Calculated properties

formula, case, functional, remark, result
"decomposition SiCl₂F* → SiCl₂* + F* over Ni-terminated δ-Ni₂Si(100), indexed with b < a < c", -, RPBE//rev-vdW-DF2, -, activation barrier from the adsorbed reactant 1.20 eV
aqueous-phase [CoF₃(OH)(H₂O)₂]−, singlet octahedral complex, B3LYP-D4/C-PCM with no outer waters, a species may have a lower form, O-H bond length of the most positive H 0.974 Å; zero-point energy 184.6 kJ/mol; coordination number of Co 6
sinoite (Si₂N₂O), "Sb on the Si site (Sb_Si), ground-state configuration in each charge state", r2SCAN meta-GGA, not checked against measurements, transition level above valence band (0/-1) 2.64 eV; pressure coefficient of the transition level's height above the valence band (0/-1) 34 meV/GPa; pressure coefficient of the transition level's depth below the conduction band (0/-1) 33 meV/GPa
bare TiN(100), "bis(ethylbenzene)molybdenum adsorbed on a full inhibitor layer of acetylacetone (enol) (bound by Hacac → C5H7O2* + ½ H2; 3.4 per nm²), less one molecule per cell,, 1.78 nm² cell, gas at 10 Pa", transition-state theory on optB88-vdW//r2SCAN+rVV10, not checked against measurements; its electronic state is in doubt; with estimated vibrations, "log10 of the equilibrium fractional coverage by the intact molecule, ignoring reactions (250 °C) -6.2"
"Cu (111), bare", "reaction [C5H4N]* + Hf(MeCp)2Me(OMe) → Me* + [C5H4N]Hf(MeCp)2(OMe)* (Hf(MeCp)2Me(OMe) = methoxo(methyl)bis(methylcyclopentadienyl)hafnium) at a full inhibitor layer of pyridine (bound by pyridine → C5H4N* + ½ H2; 4.7 per nm²), 1.48 nm² supercell, gas pressure 10 Pa", transition-state theory on rev-vdW-DF2//r2SCAN+rVV10, "not checked against measurements; from a constrained structure, not a true saddle; the final products' energy is unknown; with estimated vibrations", "log10 of the net rate per site in s⁻¹, ignoring competing reactions (150 °C) -65.5; log10 of the net rate per site in s⁻¹, ignoring competing reactions (250 °C) -53.6; log10 of the net rate per site in s⁻¹, ignoring competing reactions (350 °C) -45.6"
hydrogen-terminated silicon (110) surface with one H atom on each topmost Si, "reaction Si-H* + B2H6 → Si-B2H5* + H2, slab cell with a surface area of 1.25 nm²", HSE06-D3(BJ)//r2SCAN+rVV10, not checked against measurements; the gaseous product is hardly bound there, reaction energy (from the separated reactants to the adsorbed products) 0.99 eV
"amorphous Si₃N₄, surface groups: 4.3 NH₂/nm² + 4.3 NH/nm²", "reaction N-H* + Ru(EtCp)2 → N-Ru(EtCp)* + EtCpH (Ru(EtCp)2 = bis(ethylcyclopentadienyl)ruthenium) at a full inhibitor layer of acetic acid (bound by AcOH + NH2* → C2H3O2* + NH3; 4.3 per nm²), less one molecule per cell,, 1.16 nm² supercell, gas pressure 10 Pa", transition-state theory on optB88-vdW//r2SCAN+rVV10, not checked against measurements; its edge-sharing tetrahedra may be unusually reactive; one patch of a glass that a learned potential made; the separated products may be too high; the slab has a lower form; with estimated vibrations, Arrhenius activation energy of desorption of the gaseous product (250 °C) 1.29 eV; log10 of the rate constant of desorption of the gaseous product in s⁻¹ (250 °C) 5.9
O/Pt(111) with 30.0 O atoms nm⁻² adsorbed on the originally clean surface, "reaction H2O(g) → O(surface) + H2(g), A = 0.80 nm² per surface cell", r2SCAN+rVV10, "this method missed its lab check; a rebuilt layer, which a real surface needn't reach; r2SCAN+rVV10's magnetism here may be an artefact", mean reaction energy (from zero up to this coverage) 1.60 eV
reaction Ru(cymene)(tmm)* → Ru(cyclo[C(CH(CH3)2)CHCHC(CH2)CHCH])(tmm)* + H* on Ru(0001) precovered with 10.1 H per nm², "1.59 nm² cell, cymene: p-cymene, tmm: trimethylenemethane", RPBE//rev-vdW-DF2, the search may have missed a lower arrangement of the layer, "energy of the transition state less that on the clean surface, both relative to the gas 0.34 eV"
"Mo (110), bare", "reaction SiMe3(NHSiMe3) → SiMe3* + NHSiMe3* (SiMe3(NHSiMe3) = hexamethyldisilazane), 1.12 nm² supercell, gas pressure 10 Pa", transition-state theory on rev-vdW-DF2//r2SCAN+rVV10, "this method missed its lab check on sticking probabilities; from a constrained structure, not a true saddle; with estimated vibrations", "Arrhenius activation energy of the reaction from the adsorbed state (250 °C) 0.10 eV; log10 of the rate constant of the reaction from the adsorbed state in s⁻¹ (250 °C) 12.6; log10 of the reverse rate constant in s⁻¹ (250 °C) -0.6; log10 of the forward rate per site in s⁻¹, ignoring the reverse reaction (250 °C) 4.2"
zinc blende GaN with Gd on 4.17% of the cation sites, "stress-free, one quasi-random Ga46Gd2N48 cell", r2SCAN+rVV10, -, volume per cation site 23.14 Å³
gaseous OsO2Cl2, name: dichlorodioxoosmium, binary-encounter-Bethe (BEB) theory on Hartree-Fock orbitals with an ωB97M-V threshold, not checked against measurements; Hartree-Fock's electronic state may differ from DFT's, total electron-impact ionization cross section at 12 eV 0.174 Å²; total electron-impact ionization cross section at 15 eV 0.877 Å²; total electron-impact ionization cross section at 20 eV 3.23 Å²; total electron-impact ionization cross section at 30 eV 7.19 Å²; total electron-impact ionization cross section at 50 eV 10.8 Å²; total electron-impact ionization cross section at 70 eV 11.9 Å²
NiAl(110) (clean surface), "Si atom (bonded to 3 H, and to 2 Ni of the surface) of intact adsorbed SiH3, 1.08 nm⁻² coverage", RPBE ΔSCF on r2SCAN+rVV10 geometries, "its lab check passed, but had no case like this", "core-level Si 2p3/2 binding energy (from the Fermi level, calibrated to one measured line) 99.72 eV"
amorphous phase of In-Ga-Zn-O with 1:1:4 cation stoichiometry, "O atom (bonded to 1 In and 3 Zn; 2.99 Å from the defect) at an O vacancy holding one H (charge -1; as H on metal; the missing O was bonded to 1 In, 1 Ga and 1 Zn; nearest metals Ga at 2.0 Å, In at 2.1 Å, Zn at 2.4 Å, In at 3.2 Å and Zn at 3.5 Å)", LAK on r2SCAN geometries, "such values missed their lab check; a learned potential made the glass; it may ionize in a larger cell; metals trap two of the electrons, and in HSE06 such forms are almost never as stable as charge +1", quadrupole coupling C_Q of ¹⁷O -2.70 MHz
amorphous In-Ga-Zn oxide (In:Ga:Zn = 1:2:1), "O atom (of a hydroxyl; neighbours Ga at 2.07 Å (which has 5 O), In at 2.23 Å (6 O), In at 2.25 Å (5 O); H at 0.978 Å; 0.98 Å from the defect) at interstitial H (charge +1; as a hydroxyl; nearest metals Ga at 2.5 Å, In at 2.7 Å, Zn at 2.7 Å, In at 2.9 Å and Ga at 2.9 Å)", r2SCAN with half a core hole, such values missed their lab check; a learned potential made the glass, shift of the onset of the O K-edge absorption (relative to the same atom without the defect) 2.07 eV; shift of the centroid of the O K-edge absorption (relative to the same atom without the defect) 1.33 eV
c-In₂O₃, "In-site vacancy (V_In), charge +1, spin 1, on the In site with 6 O at a mean 2.19 Å, about C1 symmetry, nucleus: In with 6 O at 2.07 to 2.29 Å, 2.29 Å from the atom with the most spin", DD-PBE0 on HSE06 geometries, "a lower, rearranged state exists; the state is in doubt", net spin on the atom (in its Voronoi cell) -0.004 electrons